Computed values

* Lu in P63/mmc, +3% biaxial strain in the (0001) plane, other dimensions held: PBEsol mean distance to the nearest neighbour 3.371 Å, shortest distance from Lu to its first shell of neighbours 3.371 Å, longest distance from Lu to its first shell of neighbours 3.549 Å